| formula | space group | case | theory | electronic density of states near the Fermi level (within about 0.2 eV) [states/eV per atom] |
|---|---|---|---|---|
| SrRuP | P4/nmm | (001) plane strained biaxially by -2.4%, remaining dimensions unchanged | SCAN | 0.510 |